First-principles data

crystal, space group, case, method, remark, result
C15 yttrium dialuminide, -, "point defect Sn_Al, substitution level 1/16", r²SCAN, -, density of states within about 0.4 eV of the Fermi level 0.420 states/eV per atom
molybdenum monoarsenide (MoAs), "P63/mmc, No. 194", "point defect P_As, 25% P-doped", LDA (VWN), -, density of states within about 0.4 eV of the Fermi level 0.488 states/eV per atom
TiWAl6, C2/m, "Cd substituting for Al (next to 8 Al, 2 Ti and 2 W), 1 in 18", GGA-PBEsol, -, density of states within about 0.4 eV of the Fermi level 0.302 states/eV per atom
MoTaS4, "P-6m2, No. 187", "point defect V_Mo⁰, 24-atom supercell", optB86b-vdW, doubtful, density of states within about 0.4 eV of the Fermi level 0.685 states/eV per atom
rock-salt yttrium bismuthide, "Fm-3m, No. 225", -, AM05, -, density of states within about 0.4 eV of the Fermi level 0.165 states/eV per atom
Sn4Cu3Au, "P2/m, No. 10", "point defect In_Sn (next to 2 Au and 4 Cu), substitution level 1/16", vdW-DF, -, density of states within about 0.4 eV of the Fermi level 0.358 states/eV per atom
AlIr, "P3m1, No. 156", "point defect V_Ir⁰ (site 2 of 4), 32-atom simulation cell, -3% equibiaxial strain parallel to (0001)", r²SCAN, -, density of states within about 0.4 eV of the Fermi level 0.497 states/eV per atom
TaCrN2, P-6m2, -, GGA-PBEsol, -, density of states within about 0.4 eV of the Fermi level 0.591 states/eV per atom; spin polarisation near the Fermi level 48.68 %; largest spin moment on one atom 0.692 μB
TiNbO4, "P4/mmm, No. 123", -, GGA-PBE, doubtful, density of states within about 0.4 eV of the Fermi level 0.640 states/eV per atom; spin polarisation near the Fermi level 31.03 %
ordered In0.5Ga0.5As0.75Sb0.25, "R3m, No. 160", "point defect Sn_Ga (next to 3 As and 1 Sb), 12.5% Sn-doped", GGA-PBE, -, density of states within about 0.4 eV of the Fermi level 0.097 states/eV per atom
vanadium diselenide (VSe2), -, "two-dimensional crystal, +1.5% in-plane biaxial strain", r²SCAN, not the ground state, density of states within about 0.4 eV of the Fermi level 0.473 states/eV per atom; spin polarisation near the Fermi level 58.41 %; largest spin moment on one atom 1.226 μB
Y-123 (Cu3Ba2YO7), -, -, DFT-LDA, doubtful, density of states within about 0.4 eV of the Fermi level 0.429 states/eV per atom
WMoN2, P3m1, "neutral N vacancy (next to 1 Mo and 3 W), 36-atom cell", DFT-LDA, -, density of states within about 0.4 eV of the Fermi level 0.651 states/eV per atom
NiCoSi2As2, "R3m, No. 160", "point defect V_Si⁰ (next to 6 As, 3 Co and 1 Ni), 24-atom supercell", RPBE, -, density of states within about 0.4 eV of the Fermi level 0.473 states/eV per atom
RuBr3, P63/mcm, "neutral Ru vacancy, under +1.2% of biaxial strain in the (0001) plane, 24-atom cell", rev-vdW-DF2, doubtful, density of states within about 0.4 eV of the Fermi level 0.862 states/eV per atom
IrCu2Al3, C2/m, "Zn substituting for Al (14-fold site), 1 in 12", r²SCAN, -, density of states within about 0.4 eV of the Fermi level 0.223 states/eV per atom
AlB2-type zirconium diboride, -, "point defect O_B, substitution level 1/16", r²SCAN, -, density of states within about 0.4 eV of the Fermi level 0.163 states/eV per atom
Sn2Te2SSe, Cm, -, PBE+D3(BJ), -, density of states within about 0.4 eV of the Fermi level 0.382 states/eV per atom; energy of mixing from Sn2S3Se and Sn2Te3Se in the Cm structure 40.95 meV/atom
GeSc2Se2Te2, "R3m, No. 160", "point defect V_Te⁰ (next to 3 Ge), 28-atom supercell", DFT-LDA, -, density of states within about 0.4 eV of the Fermi level 0.285 states/eV per atom
ordered TiSi0.625Ge0.375, "P2/m, No. 10", "point defect V_Si⁰ (site 4 of 4), 32-atom supercell", GGA-PBEsol, -, density of states within about 0.4 eV of the Fermi level 0.659 states/eV per atom
ordered HfNi4As1.5P0.5, "Amm2, No. 38", -, GGA-PBEsol, -, density of states within about 0.4 eV of the Fermi level 0.686 states/eV per atom; energy of mixing from HfNi4As2 and HfNi4P2 in the P42/mnm structure 2.513 meV/atom
HfZr3N4, Imm2, -, rev-vdW-DF2, -, density of states within about 0.4 eV of the Fermi level 0.267 states/eV per atom
ordered Ti3Ga0.5Al0.5C, "P4/mmm, No. 123", -, GGA-PBEsol, -, density of states within about 0.4 eV of the Fermi level 0.643 states/eV per atom
MoSi4C5, P3m1, "neutral C vacancy (site 4 of 5), 40-atom cell", GFN1-xTB (tight binding), "doubtful: the average over energy may be far from the value at the Fermi level itself, and can even change the other way", density of states within about 0.4 eV of the Fermi level 0.266 states/eV per atom
TiW2CN2, P-6m2, "neutral N-on-C antisite, 24-atom cell", GGA-PBE, -, density of states within about 0.4 eV of the Fermi level 0.203 states/eV per atom
Co2PdSi6, "P-3m1, No. 164", "point defect Cu_Pd, substitution level 1/4", GGA-PBEsol, -, density of states within about 0.4 eV of the Fermi level 0.248 states/eV per atom
AlNb2C MAX phase, -, -, GGA-PBE, -, density of states within about 0.4 eV of the Fermi level 0.369 states/eV per atom
SrAl2Si2, P-3m1, "Zn substituting for Al, 1 in 12", GGA-PBE, -, density of states within about 0.4 eV of the Fermi level 0.175 states/eV per atom
ScGeSbTe4, "Cm, No. 8", -, rev-vdW-DF2, doubtful, density of states within about 0.4 eV of the Fermi level 0.126 states/eV per atom
Al3CuAg, "P3m1, No. 156", "point defect Pb_Ag (site 3 of 3), substitution level 1/9", GGA-PBEsol, -, density of states within about 0.4 eV of the Fermi level 0.276 states/eV per atom
zirconium ditelluride (ZrTe2), "P-3m1, No. 164", "point defect Ta_Zr, doped with 25% tantalum and biaxially strained by +1.5% in the (0001) plane", PBE+D3(BJ), -, density of states within about 0.4 eV of the Fermi level 0.429 states/eV per atom
delta-WN, P-6m2, "Mo substituting for W, 5.56% Mo", GGA-PBEsol, -, density of states within about 0.4 eV of the Fermi level 0.504 states/eV per atom